1. 3C-carborundum (F$\bar{4}$3m, no. 216): MEAM (force field) energy difference ΔE with respect to the P63mc phase -4.27 meV/atom